- amorphous SiO₂ with 4.1 OH/nm², reaction HCOOH → O2CH* + H* (by O-H scission, opening one of the surface's Si-O bonds), 1.45 nm² surface unit cell, gas-phase pressure of 10 Pa: transition-state theory on r2SCAN+rVV10 (remark: this method missed its lab check on sticking probabilities; a lower path may exist; one patch of a glass that a learned potential made; the slab has a lower form; with estimated vibrations) log10 of the prefactor of the reaction from the adsorbed state in s⁻¹ at 250 °C 11.9, log10[k(250 °C)/s⁻¹] for the adsorbed precursor state reacting 0.8
- amorphous Al2O3 with 7.2 OH per nm², reaction MoF6 → MoF5* + F* at a full inhibitor layer of ethanol (bound by EtOH + OH* → C2H5O* + H2O; 5.4 per nm²), less one molecule per cell,, 1.11 nm² cell, gas at 10 Pa: transition-state theory on r2SCAN+rVV10 (remark: not checked against measurements; one patch of a glass that a learned potential made; the slab has a lower form; with estimated vibrations) log10 of the prefactor of the reaction from the adsorbed state in s⁻¹ at 400 °C 13.2, log10[k(400 °C)/s⁻¹] for the adsorbed precursor state reacting 3.3
- clean Ru(0001) surface, reaction Ti(NMe2)4 → Ti(NMe2)3* + NMe2* (Ti(NMe2)4 = tetrakis(dimethylamido)titanium) at a full inhibitor layer of acetylacetone (enol) (bound by Hacac → C5H7O2* + ½ H2; 2.5 per nm²), less one molecule per cell,, 1.57 nm² surface unit cell, gas-phase pressure of 10 Pa: transition-state theory on r2SCAN+rVV10 (remark: not checked against measurements; from a constrained structure, not a true saddle; the inhibitors move aside, over an unknown barrier; with estimated vibrations) log10 of the prefactor of the reaction from the adsorbed state in s⁻¹ at 250 °C 8.1, log10[k(250 °C)/s⁻¹] for the adsorbed precursor state reacting -12.3
- clean W(110) surface, reaction WCl5 → WCl5* (between the inhibitors) at a full inhibitor layer of bis(dimethylamino)dimethylsilane (bound by SiMe2(NMe2)2 → SiC4H12N* + C2H6N*; 1.3 per nm²), 1.48 nm² surface unit cell, gas-phase pressure of 10 Pa: transition-state theory on r2SCAN+rVV10 (remark: not checked against measurements; from a constrained structure, not a true saddle; the adsorbed precursor is ionized, so this holds only at about one per cell; the top may be a constrained point on the way into the layer; with estimated vibrations) log10 of the prefactor of the reaction from the adsorbed state in s⁻¹ at 400 °C 13.0, log10[k(400 °C)/s⁻¹] for the adsorbed precursor state reacting 12.3
- β-Si₃N₄(0001) with 6.0 OH/nm² and 6.0 NH/nm², reaction N-H* + hexyne → N-(hexyne·H)* (hexyne = 3-hexyne), 1.50 nm² surface unit cell, gas-phase pressure of 10 Pa: transition-state theory on r2SCAN+rVV10 (remark: this method missed its lab check on sticking probabilities; a higher saddle may lie on the way; an unconfirmed saddle; the slab has a lower form; with estimated vibrations) log10 of the prefactor of the reaction from the adsorbed state in s⁻¹ at 250 °C 12.6, log10[k(250 °C)/s⁻¹] for the adsorbed precursor state reacting -22.9
- clean Co(0001) surface, reaction Mo(MeCp)(CO)2(NO) → C8H6MoNO3* + H* (by C-H scission; Mo(MeCp)(CO)2(NO) = dicarbonyl(methylcyclopentadienyl)(nitrosyl)molybdenum), 0.84 nm² surface unit cell, gas-phase pressure of 10 Pa: transition-state theory on r2SCAN+rVV10 (remark: this method missed its lab check on sticking probabilities; other bonds change too; with estimated vibrations) log10 of the prefactor of the reaction from the adsorbed state in s⁻¹ at 250 °C 13.2, log10[k(250 °C)/s⁻¹] for the adsorbed precursor state reacting 1.0
- amorphous HfO₂ with 6.7 OH/nm², reaction SiMe3(NMe2) → SiMe3* + NMe2* (with further changes of bonds; SiMe3(NMe2) = (dimethylamino)trimethylsilane), 1.19 nm² surface unit cell, gas-phase pressure of 10 Pa: transition-state theory on r2SCAN+rVV10 (remark: this method missed its lab check on sticking probabilities; one patch of a glass that a learned potential made; with estimated vibrations) log10 of the prefactor of the reaction from the adsorbed state in s⁻¹ at 250 °C 11.8, log10[k(250 °C)/s⁻¹] for the adsorbed precursor state reacting -2.1
- clean Cu(111) surface, reaction SiH3(NiPr2) → SiH2(NiPr2)* + H* (SiH3(NiPr2) = (diisopropylamino)silane) at a full inhibitor layer of aniline (bound by aniline → C6H6N* + ½ H2; 5.4 per nm²), less one molecule per cell,, 1.48 nm² surface unit cell, gas-phase pressure of 10 Pa: transition-state theory on r2SCAN+rVV10 (remark: not checked against measurements; from a constrained structure, not a true saddle; with estimated vibrations) log10 of the prefactor of the reaction from the adsorbed state in s⁻¹ at 250 °C 12.4, log10[k(250 °C)/s⁻¹] for the adsorbed precursor state reacting -7.2
- hydroxylated monoclinic ZrO2(-111), with 4.5 bridging OH per nm², reaction O-H* + Mo(NtBu)2(NMe2)2 → O-Mo(NtBu)(NHtBu)(NMe2)2* (Mo(NtBu)2(NMe2)2 = bis(tert-butylimido)bis(dimethylamido)molybdenum), 1.33 nm² cell, gas at 10 Pa: transition-state theory on r2SCAN+rVV10 (remark: this method missed its lab check on sticking probabilities; includes a rearrangement of the surface) log10 of the prefactor of the reaction from the adsorbed state in s⁻¹ at 250 °C 12.0, log10[k(250 °C)/s⁻¹] for the adsorbed precursor state reacting 9.5
- bare Mo(110), reaction Mo(PhEt)2 → Mo(PhEt)* + PhEt* (Mo(PhEt)2 = bis(ethylbenzene)molybdenum) at a full inhibitor layer of ethanol (bound by EtOH → C2H5O* + ½ H2; 5.9 per nm²), 1.54 nm² cell, gas at 10 Pa: transition-state theory on r2SCAN+rVV10 (remark: not checked against measurements; from a constrained structure, not a true saddle; the inhibitors move aside, over an unknown barrier; the top may be a constrained point on the way into the layer; with estimated vibrations) log10 of the prefactor of the reaction from the adsorbed state in s⁻¹ at 250 °C 13.7, log10[k(250 °C)/s⁻¹] for the adsorbed precursor state reacting -21.0